With r2SCAN+rVV10, we obtain for CaO:Ba (rock salt, 8 Ba_Ca in 16 f.u.) (single stress-free SQS cell, P1) (remark: not checked against measurements) a normalised weight w_O at the valence band edge of 0.87, a normalised weight w_Ba at the valence band edge of 0.12, a Ba contribution to the conduction band minimum of 0.52, a Ca contribution to the conduction band minimum of 0.38 and an O contribution to the conduction band minimum of 0.10.
Calculations on S on C's site next to S on C's site in C (space group Fd-3m) (charge 0, C2h but nearly D3d symmetry) with RPBE at r2SCAN's lattice yield a S-S bond distance at the defect site of 1.645 Å.